{"formula": "amorphous SiO2 with 4.1 OH per nm²", "case": "reaction O-H* + Ru(chd)(CO)3 → O-Ru(CO)3(chd·H)* (Ru(chd)(CO)3 = tricarbonyl(1,3-cyclohexadiene)ruthenium) at a full inhibitor layer of butylphosphonic acid (bound by BuPO3H2 + OH* → PC4H10O3* + H2O; 3.4 per nm²), less one molecule per cell,, 1.45 nm² cell, gas at 10 Pa", "xc": "transition-state theory on optB88-vdW//r²SCAN+rVV10", "remark": "not checked against measurements; one patch of a glass that a learned potential made; the product can fall back, so it assumes a further step that takes 1 s; the slab has a lower form; with estimated vibrations", "log10 of the net rate per site in s⁻¹ at 150 °C, for this reaction in the absence of competing ones": -19.6, "log10 of the net rate per site in s⁻¹ at 250 °C, for this reaction in the absence of competing ones": -18.7, "log10 of the net rate per site in s⁻¹ at 350 °C, for this reaction in the absence of competing ones": -18.1}